- Zn2InSb2 (P-3m1), (11-20) surface, 8.6 Å film: r2SCAN density of states N(E) averaged over approximately E_F ± 0.2 eV 0.348 states/eV per atom